Simulation summary

At the PET-MAD-S 1.6+D3(BJ) (machine-learned potential) level, Cd substituting for Ga in Cu2InGaSe4 in I-4 (1 in 4) shows a ΔE_sub of 0.41 eV.
According to r2SCAN, CuPt-ordered In0.5Ga0.5As(11-20) in R3m (10.4 Å film) has an avg. NN distance r_NN of 2.488 angstrom, a vertical distance between the film's topmost and bottommost nuclei of 9.076 angstrom and a shortest interatomic distance of 2.426 angstrom.
At the r2SCAN level, PdNiSi(10-10) in P-62m (5.3 Å film) shows a calculated band-gap energy of 0.00 eV.
According to r2SCAN, TiNbO4(100) in P-421m (4.8 Å film) has a N(E) within ~0.2 eV of E_F of 0.331 states/eV per atom, a degree of spin polarisation around E_F of 85.90 % and a maximum site-projected spin moment of 0.361 μB.